DFT results

With r²SCAN, we obtain for the (100) surface of TiNiGe2 [Pmn21] (7.7 Å film) a surface energy of 1.2 J/m².
Calculations on a (001) slab of ordered Hf₀.₂Ti₀.₈N [#71] (22.9 Å film) with PBE yield a surface energy of 2.6 J/m².
With MACE-MPA-0+D3(BJ) (machine-learned potential), we obtain for the (100) surface of Sr2GaTaO6 [I4/m] (8.3 Å film) a surface energy of 1.5 J/m².
Calculations on a (112̄0) slab of Si₂CGe [#156] (5.1 Å film) with PBEsol yield a surface energy of 0.7 J/m².
With SevenNet-0 (machine-learned potential), we obtain for a (0001) slab of MnFe₂Ni₉ [#164] (18.2 Å film) a surface energy of 1.7 J/m².
With PBE, we obtain for a (001) slab of nickel monoaluminide (NiAl) [#198] (11.6 Å film) a surface energy of 1.8 J/m².
With PW91, we obtain for a (110) slab of MnPd₂Li [#225] (8.5 Å film) (remark: doubtful: it includes the strain energy of another functional's geometry) a surface energy of 1.2 J/m².
Calculations on a (100) slab of B₃N₂As [#44] (5.7 Å film) with MACE-MPA-0 (machine-learned potential) yield a surface energy of -1.1 J/m².
With WC, we obtain for a (110) slab of PtInGa [#216] (6.6 Å film) (remark: doubtful: it includes the strain energy of another functional's geometry) a surface energy of 1.1 J/m².
Calculations on a (100) slab of NbNO [#109] (7.8 Å film) with SevenNet-l3i5 (machine-learned potential) yield a surface energy of 0.6 J/m².
With PBEsol, we obtain for a (010) slab of TiGeSi [#43] (10.8 Å film) a surface energy of 1.9 J/m².
With PBEsol, we obtain for the (11-20) surface of VMoN2 [P-6m2] (5.6 Å film) a surface energy of 2.6 J/m².
With MACE-MPA-0+D3(BJ) (machine-learned potential), we obtain for a (100) slab of In₂GaAs₃ [#119] (8.4 Å film) a surface energy of 0.7 J/m².
Calculations on the (010) surface of Hf2V2CN3 [C2/m] (6.1 Å film) with PET-OMAD-S (machine-learned potential) yield a surface energy of 2.6 J/m².
With CHGNet 0.3.0 (machine-learned potential), we obtain for the (010) surface of MnP-type PdGe [Pnma] (8.9 Å film) a surface energy of 0.6 J/m².
Calculations on the (100) surface of Sc2O3 [C2/m] (11.3 Å film) with rigid-ion Morse (force field) yield a surface energy of 1.7 J/m².
Calculations on a (112̄0) slab of FeNi [#166] (7.6 Å film) with SevenNet-l3i5 (machine-learned potential) yield a surface energy of 1.9 J/m².
With RPBE, we obtain for a (100) slab of yttrium nickel borocarbide (YNi₂B₂C) [#139] (7.0 Å film) (remark: doubtful: it includes the strain energy of another functional's geometry) a surface energy of 2.0 J/m².
Calculations on a (111) slab of fcc palladium (13.4 Å film) with LDA (remark: doubtful: it includes the strain energy of another functional's geometry) yield a surface energy of 2.0 J/m². As measured, Pd (fcc, Fm-3m) has a mean surface energy of 2.1 J/m².
With SevenNet-l3i5 (machine-learned potential), we obtain for a (112̄0) slab of hexagonal iron(II) telluride [#194] (8.0 Å film) a surface energy of 0.6 J/m².
With PBEsol, we obtain for a (010) slab of MoAg [#11] (8.2 Å film) a surface energy of 2.0 J/m².
Calculations on a (100) slab of MgHg₂Te₃ [#119] (9.2 Å film) with MACE-MPA-0 (machine-learned potential) yield a surface energy of 0.1 J/m².
With r²SCAN, we obtain for the (110) surface of PbSn4SeTe4 [I4mm] (12.8 Å film) (remark: doubtful: it includes the strain energy of another functional's geometry) a surface energy of 0.1 J/m².
With PW91, we obtain for the (11-20) surface of PbSnSTe [R3m] (8.6 Å film) (remark: doubtful: it includes the strain energy of another functional's geometry) a surface energy of 0.2 J/m².